First-principles data

formula, space group, functional, result, observed
tetragonal Ca2Au3Ga4Sn, No. 115, DFT-r2SCAN, elastic constant C11 106 GPa; elastic constant C12 47.8 GPa; elastic constant C13 70.5 GPa; elastic constant C33 121 GPa; elastic constant C44 19.8 GPa; elastic constant C66 22.7 GPa, -
tetragonal Mg2FeRh3, No. 123, DFT-r2SCAN, elastic constant C11 243 GPa; elastic constant C12 119 GPa; elastic constant C13 102 GPa; elastic constant C33 221 GPa; elastic constant C44 93.0 GPa; elastic constant C66 94.6 GPa, -
tetragonal Sr3ScSn12, No. 123, DFT-r2SCAN, elastic constant C11 71.5 GPa; elastic constant C12 37.4 GPa; elastic constant C13 35.4 GPa; elastic constant C33 75.4 GPa; elastic constant C44 29.8 GPa; elastic constant C66 26.2 GPa, -
tetragonal MgFeGe, No. 129, DFT-r2SCAN, elastic constant C11 128 GPa; elastic constant C12 80.0 GPa; elastic constant C13 51.7 GPa; elastic constant C33 160 GPa; elastic constant C44 47.8 GPa; elastic constant C66 74.0 GPa, -
monoclinic La6As2PS3, No. 12, r2SCAN+rVV10, elastic constant C11 176 GPa; elastic constant C12 28.3 GPa; elastic constant C13 31.8 GPa; elastic constant C22 140 GPa; elastic constant C23 74.3 GPa; elastic constant C33 132 GPa, -
triclinic Y4CoCr3O12, No. 2, r2SCAN+U, elastic constant C45 -0.9 GPa; elastic constant C46 -2.1 GPa; elastic constant C56 1.1 GPa, -
beta-HgS, No. 216, r2SCAN+rVV10, elastic constant C11 70.6 GPa; elastic constant C12 57.3 GPa; elastic constant C44 20.5 GPa, "C11 81.3 GPa (β, 300 K), C12 62.2 GPa (β, 300 K), C44 26.4 GPa (β, 300 K)"
triclinic C18H18CoN4O6, No. 2, r2SCAN+rVV10, elastic constant C24 -2.7 GPa; elastic constant C25 -0.2 GPa; elastic constant C26 16.7 GPa; elastic constant C34 -4.6 GPa; elastic constant C35 -3.9 GPa; elastic constant C36 -6.2 GPa, -